{"compound": "InGaZnO₄ (amorphous, low density, 5.53 g/cm³)", "system": "Zn atom (neighbours O at 2.01, 2.02, 2.03 and 2.47 Å; H at 1.71 Å; nearest metal Zn at 2.81 Å; 1.71 Å from the defect) at interstitial H (charge -1; as H on metal; nearest metals Zn at 1.7 Å, In at 1.9 Å, Zn at 2.9 Å, In at 2.9 Å and In at 3.4 Å)", "method": "r2SCAN meta-GGA", "remark": "such values missed their lab check; a learned potential made the glass; usually not the lowest form at this charge", "nuclear quadrupole coupling constant C_Q of ⁶⁷Zn [MHz]": -18.4, "electric field gradient asymmetry parameter": 0.63}
{"compound": "amorphous mixed oxide of indium, gallium and zinc in the atomic proportions 5:1:6", "system": "Zn atom (bonded to 5 O at 1.89 to 2.49 Å), defect-free quenched configuration #3", "method": "r2SCAN with semicore states", "remark": "such values missed their lab check; a learned potential made the glass", "nuclear quadrupole coupling constant C_Q of ⁶⁷Zn [MHz]": 33.0}
{"compound": "amorphous mixed oxide of indium, gallium and zinc in the atomic proportions 2:1:3", "system": "Zn atom (neighbours O at 1.98, 2.00 and 2.02 Å; H at 1.59 Å; nearest metal In at 2.87 Å; 1.59 Å from the defect) at an O vacancy holding one H (charge +1; as H on metal; the missing O was bonded to 1 In and 2 Zn; nearest metals Zn at 2.0 Å, Zn at 2.2 Å, In at 2.5 Å, Zn at 3.0 Å and In at 3.1 Å)", "method": "r2SCAN meta-GGA", "remark": "such values missed their lab check; a learned potential made the glass", "nuclear quadrupole coupling constant C_Q of ⁶⁷Zn [MHz]": -21.4, "electric field gradient asymmetry parameter": 0.37}
{"compound": "amorphous gallium zinc oxide with an atomic Ga:Zn ratio of 1:1", "system": "Zn atom (bonded to 4 O; 3.69 Å from the defect) at an O vacancy holding one H (charge +1; as H on metal; the missing O was bonded to 2 Ga and 2 Zn; nearest metals Zn at 1.6 Å, Zn at 1.9 Å, Ga at 3.1 Å, Zn at 3.1 Å and Ga at 3.2 Å)", "method": "HSE06 on r2SCAN geometries", "remark": "such values missed their lab check; a learned potential made the glass; includes a lasting rearrangement of the glass", "nuclear quadrupole coupling constant C_Q of ⁶⁷Zn [MHz]": -16.6}
{"compound": "amorphous In-Ga-Zn oxide (In:Ga:Zn = 2:1:1)", "system": "Zn atom (bonded to 5 O and 1 H; to 5 O without the defect; 1.81 Å from the defect) at interstitial H (charge -1; as H on metal; nearest metals Zn at 1.7 Å, Zn at 1.8 Å, In at 2.1 Å, In at 3.1 Å and In at 3.3 Å)", "method": "r2SCAN meta-GGA", "remark": "such values missed their lab check; a learned potential made the glass; usually not the lowest form at this charge", "nuclear quadrupole coupling constant C_Q of ⁶⁷Zn [MHz]": -10.4, "electric field gradient asymmetry parameter": 0.33}
{"compound": "amorphous mixed oxide of indium, gallium and zinc in the atomic proportions 1:3:6", "system": "Zn atom (neighbours O at 1.96, 1.98, 2.01 and 2.05 Å; nearest metal Zn at 3.05 Å; 2.05 Å from the defect) at an O vacancy (charge +2; the missing O was bonded to 1 Ga and 3 Zn; nearest metals Zn at 2.1 Å, Zn at 2.4 Å, Ga at 2.5 Å, Ga at 2.9 Å and Zn at 3.2 Å)", "method": "HSE06 on r2SCAN geometries", "remark": "such values missed their lab check; a learned potential made the glass; the structure isn't a minimum in HSE06; includes a lasting rearrangement of the glass; the sign means little, as η is near 1", "nuclear quadrupole coupling constant C_Q of ⁶⁷Zn [MHz]": -13.1, "electric field gradient asymmetry parameter": 0.99}
{"compound": "amorphous indium zinc oxide with an atomic In:Zn ratio of 5:1", "system": "Zn atom (bonded to 5 O at 1.99 to 2.25 Å), defect-free quenched configuration #2", "method": "r2SCAN with semicore states", "remark": "such values missed their lab check; a learned potential made the glass", "nuclear quadrupole coupling constant C_Q of ⁶⁷Zn [MHz]": 22.2}
{"compound": "amorphous indium zinc oxide with an atomic In:Zn ratio of 1:3", "system": "Zn atom (bonded to 4 O; 2.43 Å from the defect) at interstitial H (charge -1; as a hydroxyl; nearest metals Zn at 2.2 Å, Zn at 2.4 Å, Zn at 2.4 Å, In at 2.6 Å and Zn at 2.7 Å)", "method": "LAK on r2SCAN geometries", "remark": "such values missed their lab check; a learned potential made the glass; it may ionize in a larger cell; metals trap two of the electrons, and in HSE06 such forms are almost never as stable as charge +1; includes a lasting rearrangement of the glass; the sign means little, as η is near 1", "nuclear quadrupole coupling constant C_Q of ⁶⁷Zn [MHz]": -16.6}